Calculated properties

transition-state theory on optB88-vdW//r2SCAN+rVV10 (no better than guessing on published processes) predicts that the initial uptake of isopropoxodimethylaluminium after the inhibitor acetic acid (100 Pa; a layer with a one-molecule gap in each cell wherever it stays) on bare Cu(111) versus amorphous Al2O3 with 7.2 OH per nm² (precursor at 10 Pa) (remark: r2SCAN+rVV10 missed its lab check on sticking probabilities; first steps on ideal surfaces, not a film's selectivity; one patch of a glass that a learned potential made; the limits are for a further step that takes 1 s or no time; the slab has a lower form; this approach missed its lab check on selectivity; uptake on Al2O3 may be too low; uptake on Cu(111) may be too low) has a lower limit of log10 of the uptake rate on Cu(111) over that on Al2O3 (150 °C) of 0.0 and a upper limit of log10 of the uptake rate on Cu(111) over that on Al2O3 (150 °C) of 6.4.